| formula | symmetry | functional | result |
|---|---|---|---|
| LiTlNpI₆ (lithium thallium neptunium iodide) | P-31c | r2SCAN+U | magnitude of ms(Np) with SOC 3.03 μ_B; total spin moment M_spin with spin–orbit coupling (SOC) 2.91 μB per formula unit |
| Ni(CH₃O₂N₂)₂·2H₂O | C2/c | r2SCAN+U+rVV10 | hole effective mass mh* at 13° to the [101] axis 39 m_e |
| Fe3Rh4Si | I4/mmm | r2SCAN meta-GGA | average Fe Bader charge 0.69 e; average Rh Bader charge -0.69 e; average Si Bader charge 0.68 e |
| Zr-Zn-Sn compound Zr₆ZnSn₂ | P-62m | r2SCAN meta-GGA | N(EF) with SOC 0.93 per eV per atom |
| NaScIn₂I₆ (sodium scandium indium iodide) | R3 | r2SCAN+rVV10 | average Na Bader charge 0.86 e; average Sc Bader charge 1.80 e; average In Bader charge 0.67 e; average I Bader charge -0.67 e |
| Mn-Ni-Al compound MnNi₁₅Al₄ | P4/mmm | r2SCAN meta-GGA | average Mn Bader charge 0.69 e; average Ni Bader charge -0.59 e; average Al Bader charge 2.05 e |
| Ba-Au-In compound Ba₄Au₃In | Pmm2 | r2SCAN meta-GGA | N(EF) with SOC 0.64 per eV per atom |
| Y-Zn-Bi compound Y₂ZnBi₄ | P-4m2 | r2SCAN+rVV10 | ħω_p (intraband, unscreened) 4.90 eV; lowest principal unscreened plasma frequency 2.77 eV; position of the lowest plasmon resonance 14.18 eV; solar absorptance at zero transmittance 43 %; luminous transmittance T_lum for a 10 nm thin film 23 %; width of the hyperbolic frequency range 0.00 eV |
| RbK₂MoS₄ (rubidium potassium molybdenum sulfide) | C2 | r2SCAN+rVV10 | magnetic moment on the molybdenum atom 0.57 μ_B |
| GdMnSi (gadolinium manganese silicide) | P4/nmm | r2SCAN meta-GGA | ε′(633 nm) 7.5; ε2 at 633 nm 17 |
| HfSnO₃ (hafnium tin oxide) | R-3 | r2SCAN+rVV10 | EFG tensor eigenvalue Vzz for O 5.01 ×10²¹ V/m²; asymmetry parameter of the electric field gradient at O 0.27; O quadrupolar coupling constant CQ (absolute value) 3.10 MHz; position of the highest-frequency peak in the oxygen NQR spectrum 0.917 MHz |
| TlY(SeO₄)₂ | C2/m | r2SCAN meta-GGA | hole effective mass mh* at 20° to the [10−1] axis 2.1 m_e; hole eff. mass (b direction) 3.3 m_e; hole effective mass mh* at 16° to the [101] axis 6.7 m_e |